Simulation summary

Q: What does r2SCAN+D3(BJ)-ATM give for SnZrS3Se (space group Pmn21, #31)?
A: The formation energy from the elements is -1.12 eV atom⁻¹.

Task: estimate the HSE result for the (10-10) surface of GdAuSn (space group P63mc) (12.1 Å film).
Answer: electron work function 4.75 eV

Task: estimate the DFT-LDA result for Cl substituting for Se (site 1 of 6) in MgCd2Se3 (space group P1) (1 in 12) (remark: doubtful: it includes the strain energy of another functional's geometry).
Answer: energy of substitution 0.30 eV

Q: What does DFT-LDA give for PdV7 (space group Im-3m, #229) (remark: doubtful: the average over energy may be far from the value at the Fermi level itself, and can even change the other way)?
A: The D(E) averaged from about 0.4 eV below to about 0.4 eV above E_F is 1.301 states/eV per atom.

Q: What does r²SCAN give for In4PtSr (space group Cmcm, #63)?
A: The D(E) averaged from about 0.4 eV below to about 0.4 eV above E_F is 0.355 states/eV per atom.

Task: estimate the GAM result for the (110) surface of Ti4Ta4W3 (space group C2/m) (4.5 Å film).
Answer: electron work function 4.18 eV

Task: estimate the r2SCAN+D3(BJ) result for Sn substituting for Sb (site 4 of 4) in Sb4Te3 (space group C2/m) (1 in 24).
Answer: lattice constant a 7.454 Å, unit-cell parameter b 4.280 Å, c lattice constant 28.12 Å, average distance from the dopant site to its 6 nearest neighbors 3.115 Å and volume change per atom -0.519 %

Task: estimate the HISS result for the (100) surface of PdSr2 (space group I4/mcm, #140) (11.1 Å slab).
Answer: calculated E_g 0.00 eV